* bare, unpassivated (100) TiN, surface Ti atom (bonded to 5 N, and to O of the adsorbate; 0.1 Å below the adsorbate-free surface's top heavy atom; one of 4 alike) beside the adsorbed product of the step W(CO)6 → W(CO)5* + CO*, coverage 0.86 × 10¹⁴ cm⁻²: r²SCAN ΔSCF on r²SCAN+rVV10 geometries (remark: its lab check passed, but had no case like this; the program warned about the relaxation's electronic state; its calibration, in a metal, may not carry over; the product may have lower forms) core-level Ti 2p3/2 binding energy (from the Fermi level, calibrated to one measured line) 454.97 eV
* bare anatase-phase TiO2 (101) substrate, surface Ti atom (bonded to 5 O, and to O of the adsorbate; 0.7 Å below the adsorbate-free surface's top heavy atom) beside intact adsorbed EtOH, coverage 0.86 × 10¹⁴ cm⁻²: PBEsol ΔSCF on r²SCAN+rVV10 geometries (remark: its calibration, in a metal, may not carry over; less sure for a transition metal in a compound) core-level Ti 2p3/2 binding energy (from the vacuum level of the adsorbate-free surface, calibrated to one measured line) 463.02 eV